First-principles data

With r2SCAN+rVV10, we obtain for ZnSiAs2 (space group R3m) a density of states within about 0.2 eV of the Fermi energy of 0.105 states/eV per atom. Calculations on ZnNb<sub>3</sub> (space group Pm-3m, no. 221) (constrained to the Zr<sub>3</sub>Zn lattice) with hybrid DFT (HSE06) yield a density of states within about 0.2 eV of the Fermi energy of 1.321 states/eV per atom and an avg. Fermi velocity v<sub>F</sub> of 3.062 10⁵ m/s. Calculations on HfTiNbN3 (space group I4mm) (at 3 GPa) with hybrid DFT (HSE06) yield a density of states within about 0.2 eV of the Fermi energy of 0.249 states/eV per atom. With DFT-PBEsol, we obtain for MoRu2Ni2 (space group I4mm) (+1.5% shear strain between [001] and [110]) a density of states within about 0.2 eV of the Fermi energy of 1.177 states/eV per atom, an energy relative to the unstrained structure of 1.609 meV/atom and a shear component of the stress tensor of 2.724 GPa. Calculations on Li<sub>3</sub>La<sub>2</sub>Ca (space group P4/mmm, no. 123) with r2SCAN+SOC yield a density of states within about 0.2 eV of the Fermi energy of 1.242 states/eV per atom. Calculations on TaNi5 (space group F-43m) with optB88-vdW yield a density of states within about 0.2 eV of the Fermi energy of 0.733 states/eV per atom. With DFT-PBEsol, we obtain for CuLa<sub>2</sub>Si (space group Pmmm, no. 47) a density of states within about 0.2 eV of the Fermi energy of 0.791 states/eV per atom, a Hill-averaged shear modulus G<sub>H</sub> of 25.09 GPa, an E<sub>Hill</sub> of 66.25 GPa, an isotropically averaged Drude plasma energy of 3.836 eV, a directionally averaged resistivity–mean free path product of 16.43 10⁻¹⁶ Ω m² and a ν<sub>VRH</sub> of 0.320. With DFT (r2SCAN), we obtain for Sn<sub>2</sub>RhIrMg<sub>4</sub> (space group P-6m2, no. 187) a density of states within about 0.2 eV of the Fermi energy of 0.385 states/eV per atom. With DFT (r2SCAN), we obtain for Heusler GaCo<sub>2</sub>Fe (-0.75% uniaxial strain parallel to [111]) a density of states within about 0.2 eV of the Fermi energy of 0.388 states/eV per atom, an avg. Fermi velocity v<sub>F</sub> of 4.989 10⁵ m/s, an electron spin polarization in an energy window around E<sub>F</sub> of -5.25 %, a largest local spin magnetic moment μ<sub>spin</sub> of 2.958 μ_B, an energy relative to the unstrained structure of 0.701 meV/atom and a σ (uniaxial, tension positive) of -2.794 GPa. With PBEsol+SOC, we obtain for AuNiPd<sub>4</sub> (space group P4/mmm, no. 123) a density of states within about 0.2 eV of the Fermi energy of 1.282 states/eV per atom, a largest local spin magnetic moment μ<sub>spin</sub> of 0.873 μ_B and a highest atom-resolved orbital moment m<sub>L</sub> in absolute value of 0.085 μ_B. Calculations on GaAgY (space group P6<sub>3</sub>/mmc, no. 194) with MS-PBEl yield a density of states within about 0.2 eV of the Fermi energy of 0.529 states/eV per atom. With MS2, we obtain for CuO (space group F-43m) (-1.2% uniaxial strain along [110]) a density of states within about 0.2 eV of the Fermi energy of 1.146 states/eV per atom and an avg. Fermi velocity v<sub>F</sub> of 2.874 10⁵ m/s. With PBEsol+SOC, we obtain for Pd<sub>2</sub>Nb (space group Immm, no. 71) a density of states within about 0.2 eV of the Fermi energy of 0.617 states/eV per atom. With SOGGA, we obtain for WVSe<sub>2</sub>Te<sub>2</sub> (space group P-6m2, no. 187) a density of states within about 0.2 eV of the Fermi energy of 0.311 states/eV per atom, an electron spin polarization in an energy window around E<sub>F</sub> of -7.96 % and a largest local spin magnetic moment μ<sub>spin</sub> of 0.888 μ_B. Calculations on HfZrCrMo3 (space group R3m) with MS-PBEl (remark: doubtful: the average over energy may be far from the value at the Fermi level itself, and can even change the other way) yield a density of states within about 0.2 eV of the Fermi energy of 0.568 states/eV per atom. Calculations on SnAuSr (space group P6<sub>3</sub>/mmc, no. 194) (constrained to the BaAuSn lattice) with DFT-PBEsol yield a density of states within about 0.2 eV of the Fermi energy of 0.834 states/eV per atom, an isotropically averaged Drude plasma energy of 4.391 eV, an ab-plane unscreened plasma frequency of 5.139 eV, a free-carrier plasma energy in the c direction of 2.241 eV, a directionally averaged resistivity–mean free path product of 14.45 10⁻¹⁶ Ω m² and a bulk resistivity × MFP, basal plane of 11.72 10⁻¹⁶ Ω m². Calculations on ordered W<sub>1.5</sub>Mo<sub>1.5</sub>Al (space group R32, no. 155) with hybrid DFT (HSE06) yield a density of states within about 0.2 eV of the Fermi energy of 0.360 states/eV per atom, a Hill-averaged shear modulus G<sub>H</sub> of 146.9 GPa, an E<sub>Hill</sub> of 371.0 GPa, an elastic constant C<sub>11</sub> of 448.8 GPa, an elastic constant C<sub>12</sub> of 157.4 GPa and an elastic constant C<sub>13</sub> of 177.3 GPa. With WC, we obtain for hexagonal FeGe (space group P6/mmm) (-1.2% uniaxial strain along [1-100]) a density of states within about 0.2 eV of the Fermi energy of 0.789 states/eV per atom, an electron spin polarization in an energy window around E<sub>F</sub> of -46.25 % and a largest local spin magnetic moment μ<sub>spin</sub> of 1.527 μ_B. Measurements on unstrained FeGe (hexagonal, P6/mmm) find an ordered moment of 1.67 μB (for Fe, 4.2 K). With r2SCAN+SOC, we obtain for AlW<sub>2</sub>NbN<sub>4</sub> (space group P3m1, no. 156) a density of states within about 0.2 eV of the Fermi energy of 0.378 states/eV per atom. With hybrid DFT (HSE06), we obtain for AuAgIn3Sn (space group Pmm2) (at 4.5 GPa) a density of states within about 0.2 eV of the Fermi energy of 0.272 states/eV per atom. Calculations on InCu<sub>2</sub>Co (space group P4/mmm, no. 123) with TASK (remark: doubtful: the run may have ended in a false, metastable or unconverged electronic or spin state) yield a density of states within about 0.2 eV of the Fermi energy of 0.398 states/eV per atom and an avg. Fermi velocity v<sub>F</sub> of 4.232 10⁵ m/s. With WC, we obtain for ordered Ti<sub>0.5</sub>Zr<sub>0.5</sub> (space group P2<sub>1</sub>/m, no. 11) (constrained to the TiTa lattice) (remark: doubtful: a control may not isolate what it is meant to, or may not be quite as described) a density of states within about 0.2 eV of the Fermi energy of 1.235 states/eV per atom. Calculations on Sc<sub>2</sub>SbBi (space group P6<sub>3</sub>/mmc, no. 194) ((0001)-plane biaxial strain: +1%) with DFT-PBEsol yield a density of states within about 0.2 eV of the Fermi energy of 0.236 states/eV per atom, an energy relative to the unstrained structure of 1.604 meV/atom and an avg. in-plane stress (+ = tension) of 0.955 GPa. Calculations on Au<sub>6</sub>PdZn (space group I4/mmm, no. 139) (constrained to the CdPdAu<sub>6</sub> lattice) with HSEsol (remark: doubtful) yield a density of states within about 0.2 eV of the Fermi energy of 0.279 states/eV per atom.